Simulation summary

Calculations on As-site O (OAs) in cubic gallium arsenide (charge 0, spin 1/2, about C3v symmetry, nucleus: As with 4 Ga at 2.44 to 2.46 Å, 2.46 Å from the atom with the most spin, mean of 3 alike) with PBEsol on HSE06 geometries (remark: this charge is never the stable one; the isotropic part lacks core polarization; in a test radical the isotropic part was over 25% off the all-electron value) yield a ⁷⁵As isotropic hfcc of 59.2 MHz and a ⁷⁵As anisotropic hyperfine constant b (A∥ = a + 2b) of 12.5 MHz.